crystal & symmetry & case & functional & remark & result & expt. \\
\hline
CdZn5S5O & P3m1 & - & SevenNet-0 (machine-learned potential) & - & shear modulus (VRH average) 22.59 GPa; Hill-averaged Young's modulus 60.95 GPa; elastic stiffness constant C$_{11}$ 95.14 GPa; elastic stiffness constant C$_{12}$ 56.73 GPa; elastic stiffness constant C$_{13}$ 46.31 GPa; elastic stiffness constant C$_{33}$ 116.8 GPa & - \\
rhombohedral ScInN$_2$ & R$\bar{3}$m & - & PET-OMat-S (machine-learned potential) & - & V/N 12 Å^3/atom & - \\
cubic Mn & Fm$\bar{3}$m & (001) surface plane, t$_{film}$ = 3.5 Å & PET-OMat-S (machine-learned potential) & - & surface energy per unit area 2.4 J/m^2 & - \\
orthorhombic HFeSe$_2$ & Pnnm & - & PBE & - & heat of formation -0.1 eV per atom & - \\
trigonal SnPbGe$_2$ & P3m1 & (11$\bar{2}$0) surface plane, t$_{film}$ = 6.7 Å & PBE+D3(BJ) & doubtful: it includes the strain energy of another functional's geometry & surface energy per unit area 0.6 J/m^2 & - \\
rhombohedral SnGe$_3$ & R3m & - & RPBE & doubtful: it includes the strain energy of another functional's geometry & heat of formation 0.1 eV per atom & - \\
LuN & - & (001) film, about 10 Å thick, with Ti for the outermost Lu & PBE & - & mean NN distance 2.088 angstrom; separation of the outermost nuclei along the surface normal 6.763 angstrom; minimum distance d$_{min}$ from a substitution site to any atom in the rest of the slab 1.963 angstrom & - \\
cubic Pd & Fm$\bar{3}$m & (111) surface plane, t$_{film}$ = 8.9 Å & WC & doubtful: it includes the strain energy of another functional's geometry & surface energy per unit area 1.7 J/m^2 & Pd (fcc, Fm-3m): mean surface energy 2.1 J/m² \\